## Mn₂Co₃Ge (space group P3̄m1), (101̄0)-oriented surface, 6.9 Å film
PET-OMat-S (machine-learned potential) results
surface energy per unit area: 2.39 J/m^2